Calculated properties

When Hf-site Si adjacent to Hf-site Mg in monoclinic hafnium dioxide [P2_1/c, #14] (charge -1, spin 1/2, about C1 symmetry, nucleus: Hf with 7 O at 2.06 to 2.24 Å, 3.06 Å from the atom with the most spin) is calculated with HSE06 (remark: this charge is never the stable one), the Voronoi atomic spin population ρ is -0.004 electrons and the N_d↑ − N_d↓ in the atom's PAW sphere is -0.004 electrons.
We ran DD-PBE0 on HSE06 geometries on Si on La's site next to a vacancy of O in hexagonal La2O3 [P-3m1] (charge 0, spin 1/2, on the O site with 4 La at a mean 2.39 Å, about Cs symmetry, nucleus: Si with 3 O at 1.71 to 1.74 Å, part of the defect, 3.96 Å from the atom with the most spin) (remark: this charge is never the stable one) and found that its Voronoi atomic spin population ρ is 0.019 electrons.
We ran r²SCAN on HSE06 geometries on vanadium (V, which isn't a vacancy) on Si's site next to a vacancy of Si in 4H-SiC [P63mc] (4H polytype, charge -2, spin 1/2, on the hexagonal site of Si and the quasi-cubic site of Si, about C1 symmetry, nucleus: Si with 4 C at 1.83 to 1.91 Å, 1.83 Å from the atom with the most spin, the higher in isotropic coupling's size of 2 such) (remark: the ground state is unsure) and found that its Voronoi atomic spin population ρ is 0.006 electrons.
When the vanadium interstitial adjacent to Au at a substitutional site in diamond cubic silicon [Fd-3m, #227] (charge -1, spin 3/2, about C3v symmetry, nucleus: V with 9 Si at 2.49 to 2.72 Å and 1 Au at 2.61 Å, part of the defect and with the most spin) is calculated with HSE06 (remark: sensitive to the k-mesh), the Voronoi atomic spin population ρ is 2.476 electrons, the s-projected spin magnetization within the atom's PAW sphere is 0.028 electrons, the p-projected spin magnetization within the atom's PAW sphere is 0.028 electrons and the N_d↑ − N_d↓ in the atom's PAW sphere is 2.223 electrons.
We ran DD-PBE0 on HSE06 geometries on a missing Ga atom adjacent to Ga-site Si in cubic gallium(III) arsenide (charge 0, spin 1, about C1 symmetry, nucleus: Si with 4 As at 2.36 to 2.40 Å, part of the defect, 6.11 Å from the atom with the most spin) (remark: the ground state is unsure) and found that its Voronoi atomic spin population ρ is 0.010 electrons.
We ran HSE06 on Zr-site Sc adjacent to Zr-site Nb in m-zirconium oxide (charge -1, spin 1/2, about C1 symmetry, nucleus: Sc with 7 O at 2.07 to 2.32 Å, part of the defect, 3.87 Å from the atom with the most spin) and found that its Voronoi atomic spin population ρ is 0.004 electrons and its N_d↑ − N_d↓ in the atom's PAW sphere is 0.004 electrons.
When Ga-site Sn adjacent to Ga-site Cd in wurtzite gallium(III) nitride (charge +1, spin 1/2, about Cs symmetry, nucleus: Cd with 4 N at 2.13 to 2.25 Å, part of the defect, 2.25 Å from the atom with the most spin) is calculated with r²SCAN on HSE06 geometries, the Voronoi atomic spin population ρ is 0.036 electrons.
When the H interstitial adjacent to a vacancy in alpha-germanium (at the measured lattice, charge -2, spin 1/2, about Cs symmetry, nucleus: Ge with 4 Ge at 2.45 to 2.46 Å, 4.31 Å from the atom with the most spin, mean of 2 alike) is calculated with PBEsol on HSE06 geometries (remark: probably depends on the cell's size; sensitive to the k-mesh), the Voronoi atomic spin population ρ is 0.016 electrons.